| formula | symmetry | case | functional | result |
|---|---|---|---|---|
| AlCd2LiTe4 | Pmn2_1 | - | r2SCAN+rVV10 | D_calc 4.97 g/cc; energy relative to the most stable decomposition products 1 meV atom⁻¹; E_coh per atom 2.93 eV/atom |
| HfIr | P21/m | no spin | DFT-r2SCAN | D_calc 17.45 g/cc; E_coh per atom 7.75 eV/atom; DOS at EF 0.418 per eV per atom |
| BeB4S7 | C2 | - | DFT-r2SCAN | D_calc 2.72 g/cc; energy relative to the most stable decomposition products 69 meV atom⁻¹; E_coh per atom 4.65 eV/atom |
| SnCoFeTa2Sb | R3m | - | r2SCAN+rVV10 | D_calc 11.60 g/cc; energy relative to the most stable decomposition products 1 meV atom⁻¹; E_coh per atom 5.71 eV/atom |